First-principles data

Q: What does r²SCAN+rVV10 give for GaZn10LiGe8Se16S12 (C2)?
A: The modulus of rigidity is 23 GPa and the Young modulus is 59 GPa.

Task: estimate the DFT (r2SCAN) result for Fe3Co4Al (R-3m).
Answer: total magnetic moment per atom 1.9 Bohr magnetons per atom

Task: estimate the a learned potential, on slabs that it relaxed and DFT didn't result for delta-V2LiO5.
Answer: area-weighted surface energy of the Wulff shape (MLIP-relaxed slabs, no DFT relaxation) 0.69 J m⁻², fractional contribution of the dominant facet family to the Wulff surface area, using MLFF-relaxed rather than DFT-relaxed slabs 31 %, flatness of the Wulff construction from slabs optimized with a machine-learned interatomic potential and not with DFT 1.79, elongation of the Wulff construction from slabs optimized with a machine learning interatomic potential but not with DFT 1.11 and sphericity of the equilibrium crystal shape from slabs relaxed with a machine-learning potential rather than DFT 0.89

Q: What does DFT (r2SCAN) give for the (001) SnAlCuS4 surface (I-4)?
A: The surface formation energy is 0.6 J m⁻².

Task: estimate the r²SCAN+rVV10 result for the (131) NbTl3S4 surface (Fdd2) (remark: perhaps lowered by a distortion).
Answer: surface formation energy 0.3 J m⁻²

Task: estimate the RPBE result for the (0001) Nb14Pt2N13 surface (R3m).
Answer: adsorption energy of atomic hydrogen at the GGA-RPBE level -0.03 eV, E_ads of OH (RPBE) 0.52 eV and relative adsorption energy Ead(H) − Ead(OH) at the RPBE level -0.55 eV

Q: What does DFT (r2SCAN) give for HgCu2O4 (I4_1/a)?
A: The modulus of rigidity is 43 GPa and the Young modulus is 118 GPa.

Task: estimate the DFT (r2SCAN) result for Ni2Rh3 (P21/m).
Answer: compression modulus 230 GPa